DFT results

According to GGA-PBEsol, the point defect N_O in Sr3AlO4H (I4/mcm, tetragonal) (sublattice concentration 1/16) has a calculated width of the largest electronic gap close to EF of 3.268 eV and a calculated gap between the highest occupied and lowest unoccupied levels of 0.826 eV.

According to BEEF-vdW, Bi2MnNiO6 (P21/c, monoclinic) has a maximum local spin moment of 2.801 μB.

At the GGA-PBEsol level, MnCo2Fe3 (P-3m1, trigonal) shows a density ρ of 8.622 g/cm^3, a mean nearest-neighbour distance of 2.418 Å, a cell length a of 3.954 Å, a cell parameter along the c axis of 4.842 Å, an average bond length from Co to its 8 closest atoms of 2.422 Å and an average bond length from Mn to its 8 closest atoms of 2.420 Å.

According to GLLB-SC, PbCl2F (I4/mmm, tetragonal) has a hole effective mass (harmonic mean over directions) of 0.569 mₑ.

At the HISS level, Sc2HfS4 (Cmmm, orthorhombic) shows a DOS within ~0.4 eV of EF of 0.338 states/eV per atom.

According to rVV10, a nanosheet of Hf3S4Te2 (C2/m, monoclinic) (1 layer thick) has a conduction band minimum below the vacuum level of 5.03 eV.

According to PET-OMAD-S (machine-learned potential), a neutral Ba interstitial in BaSr15 (P4/mmm) (32-atom cell, Sr-rich) has a defect formation energy of 1.75 eV.

According to HSE, a Pt4Cu5(100) slab (I4/mmm, tetragonal) (slab thickness = 7.9 Å) has a work function of 4.79 eV.

At the BLYP level, the point defect Ag_Ir (site 1 of 2) in RuIr2Co (I-4m2, tetragonal) (sublattice concentration 1/16) (remark: doubtful: it includes the strain energy of another functional's geometry) shows a substitutional energy of 1.71 eV.

According to r2SCAN+D3(BJ), a nanosheet of Sc2PTe2 (R-3m, rhombohedral) (2-layer stack) has a mean nearest-neighbour distance of 2.754 Å, a vertical height h between the lowest and highest atoms of 16.96 Å and a mean spacing of neighbouring layers of 10.11 Å.

According to HSE, the point defect S_Sb (site 3 of 3) in GaBPSb (Cm, monoclinic) (sublattice concentration 1/6) has a DOS within ~0.4 eV of EF of 0.119 states/eV per atom.

According to MS1, a (100)-oriented film of Sc2PdSi2 (slab thickness of about 13 Å, indexed in the ordered cell, Sc atoms nearest the surface replaced with Lu) has a work function of 3.37 eV.